Calculations on B3ReU [#194] (+1.6% uniaxial strain along [11-20]) with HSE06 (remark: doubtful: the average over energy may be far from the value at the Fermi level itself, and can even change the other way) yield a density of states within about 0.2 eV of the Fermi level of 0.306 states/eV per atom. With PBEsol+D3(BJ), we obtain for C10H10Au2Cl2N2O2 [P-1] (remark: doubtful: it includes the strain energy of another functional's geometry) a formation energy of -0.15 eV/atom. Calculations on Cd2Se5Zn3 [#119] (+3.6% biaxial strain in the (001) plane, other dimensions held) with HSE06 yield a calculated smallest direct gap of 1.637 eV, a hole mass (harmonic mean over directions) of 0.280 m_e, an energy relative to the unstrained cell of 23.08 meV/atom and a mean in-plane stress, positive in tension of 3.753 GPa. Calculations on GaAl4As2Sb3 [I-4m2] with r²SCAN yield a hole mass (harmonic mean over directions) of 0.200 m_e.